First-principles data

[r2SCAN] distrontium iridium tetroxide (Sr2IrO4) [I41/acd, tetragonal], isolated Cu solute atom (remark: it replaces Ir): enthalpy of solution at saturation = 0.35 eV, ΔV on adding the solute = -0.8 Å³ per solute atom, impurity moment μ_imp = 0.7 μB
[r2SCAN] IrO2 [P42/mnm], dilute Si solute (remark: it replaces Ir): enthalpy of solution at saturation = 1.55 eV, ΔV on adding the solute = -8.4 Å³ per solute atom
[r2SCAN] Pt2Si [I4/mmm], dilute Au solute (remark: it replaces Pt): enthalpy of solution at saturation = 0.60 eV, ΔV on adding the solute = 3.0 Å³ per solute atom
[r2SCAN] FeNi3 [I4/mmm, tetragonal], isolated Pd solute atom (remark: it replaces Ni): enthalpy of solution at saturation = 0.35 eV, ΔV on adding the solute = 5.3 Å³ per solute atom, impurity moment μ_imp = 0.2 μB
[r2SCAN] NiGe2 [Cmce], dilute Ga solute (remark: it replaces Ge): enthalpy of solution at saturation = -0.22 eV, ΔV on adding the solute = -1.9 Å³ per solute atom
[r2SCAN] La10Si8O3 [P6/mmm, hexagonal], dilute substitutional nitrogen on the oxygen site: enthalpy of solution at saturation = -0.24 eV, ΔV on adding the solute = 3.1 Å³ per solute atom
[r2SCAN] FeB-type titanium monosilicide, isolated La solute atom (remark: it replaces Ti): enthalpy of solution at saturation = 3.38 eV, ΔV on adding the solute = 21.8 Å³ per solute atom
[r2SCAN] ErPdAs [Pnma, orthorhombic], isolated S solute atom (remark: it replaces As): enthalpy of solution at saturation = 1.49 eV, ΔV on adding the solute = -2.0 Å³ per solute atom
[r2SCAN] Hf2PdSb3 [P-4m2, tetragonal], isolated Cu solute atom (remark: it replaces Pd): enthalpy of solution at saturation = -0.25 eV, ΔV on adding the solute = -2.6 Å³ per solute atom
[r²SCAN+rVV10] alpha-SnO [P4/nmm], dilute Zn solute (remark: it replaces Sn): enthalpy of solution at saturation = 0.82 eV, ΔV on adding the solute = -2.0 Å³ per solute atom
[r2SCAN] TiVN2 [P4/mmm, tetragonal], isolated Bi solute atom (remark: it replaces V): enthalpy of solution at saturation = 6.60 eV, ΔV on adding the solute = 15.1 Å³ per solute atom
[r2SCAN] Hf5Ge3 [P63/mcm, hexagonal], dilute substitutional boron on the germanium site: enthalpy of solution at saturation = 1.62 eV, ΔV on adding the solute = -8.5 Å³ per solute atom
[r2SCAN] rock-salt titanium(IV) carbide, dilute substitutional fluorine on the carbon site: enthalpy of solution at saturation = -0.26 eV, ΔV on adding the solute = 2.8 Å³ per solute atom
[r2SCAN] HfB12 [Fm-3m], dilute Cu solute (remark: it replaces Hf): enthalpy of solution at saturation = 1.54 eV, ΔV on adding the solute = 0.9 Å³ per solute atom
[r2SCAN] ThCr2Si2-type BaRu2As2 [I4/mmm], dilute Au solute (remark: it replaces Ru): enthalpy of solution at saturation = 0.93 eV, ΔV on adding the solute = 2.5 Å³ per solute atom
[r2SCAN] C40 niobium disilicide [P6222, hexagonal], isolated V solute atom (remark: it replaces Nb): enthalpy of solution at saturation = 0.29 eV, ΔV on adding the solute = -5.5 Å³ per solute atom